DFT results

Crystal	Space group	System	Method	Remark	Result
O$_6$ScSr$_2$Ti	#225	-	DFT (r2SCAN)	-	volume 12.8 Å³/atom
Cr$_5$Ir$_4$	#139	-	hybrid DFT (HSE06)	-	calculated band gap 0.00 eV
Al$_6$CuPt$_3$	#156	neutral boron interstitial defect (B$_{i}$), 40-atom cell, chemical potentials of the pure elements	DFT (PBEsol)	-	formation energy 2.38 eV
C$_3$HfZr$_2$(10$\bar{1}$0) slab	#164	8.5 Å thick	DFT (r2SCAN)	-	surface energy 3.95 J/m2
CdF$_4$Ni	#65	-	LDA+U	doubtful	hole mass (harmonic mean over directions) 1.458 m_e
HfTi$_2$Zn$_3$	#123	neutral hafnium-on-titanium antisite defect (HfTi), 24-atom cell, chemical potentials of the pure elements	optB88-vdW	doubtful: it includes the strain energy of another functional's geometry	formation energy 0.11 eV
ClPd$_6$Se$_7$	#6	large pair separation	HISS	doubtful: it includes the strain energy of another functional's geometry	interaction energy of the pair (negative for attraction) -0.007 eV
LaNiRhSbSn(100) slab	#129	8.8 Å thick	HSE12s+SOC	-	calculated band gap 0.00 eV